When the recoil ejection of SiF3 from the surface of H-terminated Si(100)-(2×1) (one H per dimer atom) after addition of 3.4 HF per nm² (kick along the outward normal to the group SiF3 as a whole, which has 1 Si-Si bond to the surface and whose Si lies 1.08 Å below the highest atom, 1.18 nm² cell at 0 K, one trajectory after a recoil of 4.776 eV) is calculated with r2SCAN molecular dynamics, the potential energy gain after 16.3 fs is 0.66 eV, the potential energy gain after 34.3 fs is 1.53 eV, the potential energy gain after 55.3 fs is 2.42 eV, the potential energy gain after 85.3 fs is 3.49 eV and the potential energy gain after 134.8 fs is 4.13 eV.
We ran DD-PBE0 on HSE06 geometries on Fe on Al's site in alpha-Al2O3 (space group R-3c) (charge -1, spin 2, about C1 symmetry, nucleus: Fe with 6 O at 1.95 to 2.16 Å, part of the defect and with the most spin) and found that its Voronoi spin population of the atom is 3.686 electrons.
We ran a collision-limit estimate on r2SCAN-D4//PBE0-D3(BJ) on the gas-phase reaction Sc(NMe2)3 → Sc(NMe2)2 + NMe2 (remark: not checked against measurements) and found that its maximum possible log10 k∞ at 200 °C, k∞ in s⁻¹ is -17.5, its maximum possible log10 k∞ at 300 °C, k∞ in s⁻¹ is -10.9 and its maximum possible log10 k∞ at 400 °C, k∞ in s⁻¹ is -6.4.
When Al3Zr4 (space group P6/mmm) (0.2 at.% excess Zr) is calculated with r2SCAN + dilute-defect thermodynamics (remark: this method missed its lab check on diffusion in compounds; a lower path may exist), the effective E_a of diffusion by the Zr vacancy mechanism at 300 °C, basal plane, sum of formation and migration energies is 5.96 eV, the basal-plane apparent activation energy for diffusion by the Al interstitial mechanism at 300 °C, formation plus migration is 5.48 eV and the basal-plane apparent activation energy for diffusion by the Zr interstitial mechanism at 300 °C, formation plus migration is 4.67 eV.
When the reaction Al(CH3)3(g) + H* → Al(CH3)2* + CH4(g) (exchange with a surface group; the molecule's C atom bonds to the surface group's H atom, and the rest of the molecule stays on the surface) at a surface P atom on H-covered In0.5Ga0.5P(001)-2×2 (one H on each dimer, 1.28 nm² cell) is calculated with RPBE//r2SCAN+rVV10 (remark: not checked against measurements; one random arrangement of the alloy), the E_a from the adsorbed state is 0.69 eV, the TS energy vs. separated reactants is 0.55 eV and the reverse reaction barrier relative to the adsorbed product state is 0.91 eV.
When the dissociation of Mo(NH3)(CO)2* into Mo(CO)2* and NH3* on Mo/N-terminated β-Mo2N(001) is calculated with rev-vdW-DF2 (remark: this method puts whole depositions too far uphill; the surface itself rearranges; the program warned about an electronic state), the ΔE_rxn (species adsorbed separately) is 0.10 eV.
When CH3Cl_ads on molybdenum (321) is calculated with optB88-vdW//rev-vdW-DF2 (remark: the same calculation in rev-vdW-DF2 missed its lab check on binding energies), the ΔG_ads (harmonic approximation, 200 °C, 10 Pa) is 0.21 eV, the ΔG_ads (harmonic approximation, 300 °C, 10 Pa) is 0.43 eV and the ΔG_ads (harmonic approximation, 400 °C, 10 Pa) is 0.64 eV.
We ran r2SCAN+rVV10 on NiCp2 adsorbed on hydroxylated monoclinic HfO2(-111), with 2.3 terminal OH and 2.3 bridging OH per nm² (coverage 0.76 per nm², intact) and found that its adsorbate charge state from Bader charge analysis (net charge, electron gain negative) is 0.07 e, its adsorbate-induced shift of the vacuum level is -0.47 eV and its size of the Hirshfeld-partitioned spin moment on the adsorbed species is 1.95 μB.
We ran DD-PBE0 on HSE06 geometries on a complex of a gallium-site vacancy and an oxygen-on-arsenic substitution in zinc-blende gallium arsenide (space group F-43m) (charge 0, spin 1, about Cs symmetry, nucleus: As with 4 Ga at 2.45 to 2.48 Å, 4.13 Å from the atom with the most spin, mean of 2 alike) (remark: the isotropic part lacks core polarization) and found that its A_iso(⁷⁵As) is 11.1 MHz and its axial component T of the As-75 hyperfine tensor (A∥ = a_iso + 2T) is 7.29 MHz.
When a Ga atom (bonded to 4 O; 2.88 Å from the defect) at interstitial H (charge -1; as a hydroxyl; nearest metals Zn at 2.4 Å, Ga at 2.6 Å, In at 2.6 Å, In at 2.7 Å and Ga at 2.9 Å) in InGaZnO4 in a low-density amorphous state at 5.24 g/cm³ is calculated with r²SCAN (remark: not checked against measurements; a learned potential made the glass; metals trap two of the electrons, and in HSE06 such forms are almost never as stable as charge +1; without the cell's charged background, about 0.2 eV higher per unit of positive charge; with the core hole its sign may differ), the initial-state gallium 1s core-electron binding energy minus its mean value in the film without defects is -0.16 eV and the initial-state contribution to the Ga 1s binding energy shift, referenced to the same atom with no defect present is -0.14 eV.
We ran ωB97M-V/C-PCM//B3LYP-D4 with no outer waters and a literature proton hydration energy on the formation of the [TaF2(OH)4]⁻ anion by H⁺ release from aqueous [TaF2(OH)3(H2O)] (remark: the same calculation in ωB97M-V/SMD missed its lab check) and found that its pKa (25 °C) is 1.7.
We ran HSE06 on r2SCAN geometries on an O atom (bonded to 3 Ga; 3.14 Å from the defect) at interstitial H (charge +1; as a hydroxyl; nearest metals Ga at 2.5 Å, In at 2.7 Å, Ga at 2.8 Å, Zn at 2.8 Å and In at 2.9 Å) in a-InGaZnO (In:Ga:Zn = 2:2:1) (remark: such values missed their lab check; a learned potential made the glass) and found that its C_Q(¹⁷O) is 5.72 MHz.